Crystal & Symmetry & System & Functional & Remark & Result \\
\hline
RhSi & P213 & free-standing 0.54 nm thick (111) film, 8 atomic layers, unlike faces with the top one Rh-terminated and cut 0.81 Å above the next Si layer & RPBE on rescaled r2SCAN geometries & not checked against measurements & excess energy over the bulk crystal (0 K) 0.490 eV/atom; excess energy per nominal surface area (0 K) 1.61 J/m² \\
AlN & - & In dopant on an Al site, charge 0, atom: Al with 4 N at 1.89 to 1.92 Å, 5.0 Å from the defect & r²SCAN & - & Bader charge of Al (ground state) 2.40 e; change in the Bader charge of Al (from the perfect crystal) 0.00 e \\